Q: What does rev-vdW-DF2//r2SCAN+rVV10 give for the reaction O-H* + MoO2Cl2 → O-MoO2Cl* + HCl at a full inhibitor layer of trimethoxy(propyl)silane (bound by Si(nPr)(OMe)3 + H* → SiC5H13O2* + CH4O; 0.7 per nm²) on model SiOCH: methylated a-SiO2, 2.8 Si-CH3 nm⁻², 1.4 OH nm⁻² (cell footprint 1.45 nm²) (remark: not checked against measurements; one patch of a glass that a learned potential made; the slab may have a lower form)?
A: The transition-state energy relative to the separated reactants is 0.70 eV, the Ea from the adsorbed state is 1.13 eV, the reaction energy with the products still adsorbed, referenced to the separated reactants is 0.05 eV and the ΔE_rxn (separated reactants → separated products) is 0.41 eV.